Simulation summary

| formula | system | method | remark | result |
|---|---|---|---|---|
| a-Al2O3 with a surface OH coverage of 7.2 per nm² | reaction O-[C4H12NSi]* + MoOCl4 → O-MoCl4(O[C4H12NSi])* at a full inhibitor layer of bis(dimethylamino)dimethylsilane (bound by SiMe2(NMe2)2 + H* → SiC4H12N* + C2H7N; 1.8 per nm²), 1.11 nm² cell | rev-vdW-DF2//r²SCAN+rVV10 | not checked against measurements; one patch of a glass that a learned potential made; the slab has a lower form | reaction energy (from the separated reactants to the adsorbed products) -0.69 eV |
| H/Si(110) surface, H-covered everywhere but the reaction site | reaction F* + H* → HF(g) (recombinative desorption) at two bonded surface atoms (Si-F and Si-H), 1.25 nm² cell | HSE06-D3(BJ)//r²SCAN+rVV10 with a ωB97M-V cluster correction | not checked against measurements | reaction energy (to the separated products) 3.26 eV; reaction energy (to the adsorbed products, before desorption) 2.97 eV; desorption energy of the gaseous product 0.29 eV |
| Al(111) with its terrace covered by 3.6 H per nm² | etch step *AlH + *H → AlH2(g) (the Al is an adatom, and takes H from the terrace), 1.10 nm² cell | rev-vdW-DF2//r²SCAN+rVV10 | not checked against measurements | reaction energy (to the adsorbed products, before desorption) -0.60 eV |
| reaction Ni(tmeda)* → Ni(CH3N(CH2)CH2CH2N(CH3)CH3)* + H* on Al/Ni-terminated NiAl(110) | tmeda: tetramethylethylenediamine | rev-vdW-DF2 | this method puts whole depositions too far uphill | reaction energy (each species adsorbed separately) 0.43 eV |
| the reaction cyclo[CH(O)CHCH2CH2CHCH]* + O* → cyclo[CH(O)CHCH2CHCHCH]* + OH* on Rh(211) | - | r²SCAN+rVV10//rev-vdW-DF2 | not checked against measurements; the slab's lower magnetic state isn't used | reaction energy (each species adsorbed separately) -0.74 eV |
| SiCl3OC(CH3)(CHC(CH3)(O))* → acac* + SiCl3* on the Si-terminated PtSi(011) surface (b < a < c) | acac: acetylacetonate | RPBE//rev-vdW-DF2 | not checked against measurements; a lower, chelated state may have been missed | reaction energy (each species adsorbed separately) -0.28 eV |
| dissociation of adsorbed SiCl3CH3 into adsorbed CH3 and SiCl3 on the Si-terminated NiSi2(111) surface | - | RPBE//rev-vdW-DF2 | not checked against measurements | reaction energy (each species adsorbed separately) -0.48 eV |
| bond scission of adsorbed CH3N(CH2)CH2CN(CH3)CH3 that gives CH3N(CH)CH2CN(CH3)CH3* and H* on nickel (111) | - | rev-vdW-DF2 | not checked against measurements | reaction energy (each species adsorbed separately) 0.05 eV |
| cleavage of adsorbed CH3N into adsorbed CH3 and one N adatom on the N-terminated (10-11) face of epsilon-TaN | - | RPBE//rev-vdW-DF2 | not checked against measurements | reaction energy (each species adsorbed separately) -0.34 eV |
| reaction MoCpN* → Mo(Cp)* + N* on Mo/N-terminated β-Mo2N(001) | - | optB88-vdW//rev-vdW-DF2 | this method puts whole depositions too far uphill | reaction energy (each species adsorbed separately) 0.04 eV |
| uncovered (110) surface of TiO2 in the rutile structure | etch step *OH + *OH → *O + H2O(g) (H2O forming from OH and a neighbouring OH; once the site has reacted with 2 HF), 1.15 nm² cell | HSE06-D3(BJ)//r²SCAN+rVV10 | not checked against measurements; sensitive to the slab's thickness; the initial surface may have a lower form | reaction energy (to the separated products) 2.14 eV; reaction energy (to the adsorbed products, before desorption) 0.55 eV |
| OH-terminated amorphous SiO2 (4.1 OH/nm²) | reaction O-H* + (O)2SiH(NMe2)* → (O)3SiH* + HNMe2 (later ligand exchange; following O-H* + SiH(NMe2)3 → O-SiH(NMe2)2* + HNMe2 and then O-H* + O-SiH(NMe2)2* → (O)2SiH(NMe2)* + HNMe2; the grafted Si is bonded to two O of the surface), 1.45 nm² cell | HSE06-D3(BJ)//r²SCAN+rVV10 | not checked against measurements; may be largely strain; one patch of a glass that a learned potential made | reaction energy (to the separated products) 1.83 eV; reaction energy (to the adsorbed products, before desorption) 0.27 eV; desorption energy of the gaseous product 1.56 eV |